crystal & system & method & remark & electronic energy of the singlet state with respect to the triplet state [eV] \\
\hline
gaseous WOI⁻ & triplet, anion of: iodooxotungsten & r2SCAN-D4//ωB97X-D3(BJ) & the singlet is spin-contaminated, so the true gap is probably about twice this; a ground state's spin is unsure & -0.04 \\
gaseous HfCl⁻ & triplet, anion of: hafnium monochloride & B2GP-PLYP-D3(BJ)//ωB97X-D3(BJ) & the singlet is spin-contaminated, so the true gap is probably about twice this & 0.13 \\
gaseous MoCpH & name: (cyclopentadienyl)hydridomolybdenum & r2SCAN-D4//ωB97X-D3(BJ) & the singlet is spin-contaminated, so the true gap is probably about twice this; a ground state's spin is unsure & 0.26 \\
gaseous Ta(NEt2)2⁻ & triplet, anion of: bis(diethylamido)tantalum & r2SCAN-D4//ωB97X-D3(BJ) & the singlet is spin-contaminated, so the true gap is probably about twice this; a ground state's spin is unsure & -0.03 \\
gaseous WF2 & name: tungsten difluoride & ωB97M-V//ωB97X-D3(BJ) & the singlet is spin-contaminated, so the true gap is probably about twice this; a ground state's spin is unsure & 0.35 \\
gaseous NiCp2 & name: bis(cyclopentadienyl)nickel & B2GP-PLYP-D3(BJ)//ωB97X-D3(BJ) & the singlet is spin-contaminated, so the true gap is probably about twice this & 0.42 \\
gaseous MoOF2 & name: difluorooxomolybdenum & PBE0-D3(BJ)//ωB97X-D3(BJ) & the singlet is spin-contaminated, so the true gap is probably about twice this & 0.29 \\
gaseous Si(NMe2)⁻ & triplet, anion of: (dimethylamido)silicon & PBE0-D3(BJ)//ωB97X-D3(BJ) & the singlet is spin-contaminated, so the true gap may differ much; a ground state's spin is unsure & 0.10 \\
gaseous NbF2Cl & name: chlorodifluoroniobium & r2SCAN-D4//ωB97X-D3(BJ) & the singlet is spin-contaminated, so the true gap may differ much & 0.16 \\
gaseous Ru(NH2)⁻ & triplet, anion of: amidoruthenium & B2GP-PLYP-D3(BJ)//ωB97X-D3(BJ) & the singlet is spin-contaminated, so the true gap is probably about twice this; a ground state's spin is unsure & 0.51 \\
gaseous W(C6H6) & name: (benzene)tungsten & B2GP-PLYP-D3(BJ)//ωB97X-D3(BJ) & the singlet is spin-contaminated, so the true gap may differ much; a ground state's spin is unsure & 0.15 \\
gaseous Ti(OiPr)⁻ & triplet, anion of: isopropoxotitanium & B2GP-PLYP-D3(BJ)//ωB97X-D3(BJ) & the singlet is spin-contaminated, so the true gap is probably about twice this & 0.44 \\
gaseous GeMe⁻ & triplet, anion of: methylgermanium & PBE0-D3(BJ)//ωB97X-D3(BJ) & the singlet is spin-contaminated, so the true gap is probably about twice this & 0.24 \\
gaseous GaS⁺ & triplet, cation of: gallium monosulfide & B2GP-PLYP-D3(BJ)//ωB97X-D3(BJ) & the singlet is spin-contaminated, so the true gap is probably about twice this & 0.44 \\
gaseous Ta(NtBu)H2⁻ & triplet, anion of: (tert-butylimido)dihydridotantalum & r2SCAN-D4//ωB97X-D3(BJ) & the singlet is spin-contaminated, so the true gap may differ much; a ground state's spin is unsure & -0.01 \\
gaseous PdH2 & name: palladium dihydride & PBE0-D3(BJ)//ωB97X-D3(BJ) & the singlet is spin-contaminated, so the true gap may differ much; a species has a lower, rearranged form & 0.44 \\
gaseous WSCl⁻ & triplet, anion of: chlorosulfidotungsten & PBE0-D3(BJ)//ωB97X-D3(BJ) & the singlet is spin-contaminated, so the true gap is probably about twice this; a ground state's spin is unsure & 0.27 \\
gaseous TeBr⁺ & triplet, cation of: tellurium monobromide & ωB97M-V//ωB97X-D3(BJ) & the singlet is spin-contaminated, so the true gap is probably about twice this & 0.27 \\
gaseous TaFCl⁻ & triplet, anion of: chlorofluorotantalum & r2SCAN-D4//ωB97X-D3(BJ) & the singlet is spin-contaminated, so the true gap is probably about twice this; a ground state's spin is unsure & -0.11 \\
gaseous RhFCl⁻ & triplet, anion of: chlorofluororhodium & B2GP-PLYP-D3(BJ)//ωB97X-D3(BJ) & the singlet is spin-contaminated, so the true gap is probably about twice this & 0.50 \\
gaseous RuF2(OH)⁺ & triplet, cation of: difluoro(hydroxo)ruthenium & r2SCAN-D4//ωB97X-D3(BJ) & the singlet is spin-contaminated, so the true gap is probably about twice this & 0.27 \\
gaseous TaCl2Br & name: bromodichlorotantalum & r2SCAN-D4//ωB97X-D3(BJ) & the singlet is spin-contaminated, so the true gap may differ much; a ground state's spin is unsure & 0.01 \\
gaseous IO⁺ & triplet, cation of: iodine monoxide & ωB97M-V//ωB97X-D3(BJ) & the singlet is spin-contaminated, so the true gap is probably about twice this & 0.36 \\
gaseous SeBr⁺ & triplet, cation of: selenium monobromide & PBE0-D3(BJ)//ωB97X-D3(BJ) & the singlet is spin-contaminated, so the true gap is probably about twice this & 0.30 \\